Formula  Symmetry  Method  Result
KAuCO3  Ibca  DFT (r2SCAN)  valence-band separation Ev1 − Ev2 0.00 eV
Y4InTe2 (yttrium indium telluride)  Cmcm, #63  r2SCAN+rVV10  average net Bader charge per Y atom 1.40 e; average net Bader charge per In atom -2.21 e; average net Bader charge per Te atom -1.70 e
BaPd5As2 (barium palladium arsenide)  Immm, #71  DFT (r2SCAN)  second-order elastic constant C44 0.4 GPa; second-order elastic constant C55 21.6 GPa; second-order elastic constant C66 26.9 GPa
Sr-Pd-Zn-Sn compound SrPdZn2Sn  Imm2, #44  DFT (r2SCAN)  resistivity–mean free path product along the worst axis 18.0 ×10⁻¹⁶ Ω m²
Cs3NpPu2Se6 (cesium neptunium plutonium selenide)  C2/m, #12  hybrid DFT (HSE06)  computed Eg (direct) 1.91 eV
Ir-Pd-Al compound IrPd2Al3  P4/mmm, #123  DFT (r2SCAN)  computed energy band gap 0.00 eV
Ti-V-Fe compound TiV2Fe3  P4/mmm, #123  DFT (r2SCAN)  magnitude of the V quadrupole coupling constant 0.126 MHz; highest NQR transition frequency for V 0.027 MHz
Ni-Rh-Zn compound Ni5RhZn4  P4/mmm, #123  DFT (r2SCAN)  real dielectric function ε1(633 nm) -13; imaginary dielectric function ε2(633 nm) 20
Na2NiCoF6 (sodium nickel cobalt fluoride)  P21/c, #14  r2SCAN+U  magnetization 0.10 T
Sc-Rh-In compound ScRh5In4  P4/mmm, #123  DFT (r2SCAN)  ΔHf -0.65 eV atom⁻¹
RaPb3Se4 (radium lead selenide)  Cmmm, #65  hybrid DFT (HSE06)  computed Eg (direct) 1.30 eV; computed SOC-corrected band gap 0.55 eV; computed spin-orbit-corrected direct band-gap energy 0.55 eV
RbCrP2Se5S2  C2, #5  r2SCAN+rVV10  magnitude of the Cr quadrupole coupling constant 1.25 MHz; highest NQR transition frequency for Cr 0.628 MHz; Vzz at the P nucleus 2.44 ×10²¹ V/m²; quadrupole asymmetry parameter for phosphorus 0.28; Vzz at the S nucleus 18.2 ×10²¹ V/m²; quadrupole asymmetry parameter for sulfur 0.39
cubic perovskite LaTiO3  -  r2SCAN+U  number of 2p electrons per oxygen atom in filled states 4.9; barycentre of the filled part of the O 2p band referenced to the Fermi energy -6.22 eV
TlNb3VCl11 (thallium niobium vanadium chloride)  Pnma, #62  r2SCAN+U  hole effective mass along [010] 23 m_0; mh* (∥ c) 30 m_0
Ba-Pd-Pt-In compound BaPdPtIn5  Imm2, #44  DFT (r2SCAN)  ΔHf -0.63 eV atom⁻¹
Ta-Be compound TaBe  Cmcm, #63  DFT (r2SCAN)  closest Be–Be contact distance 2.08 Å; closest Ta–Be contact distance 2.50 Å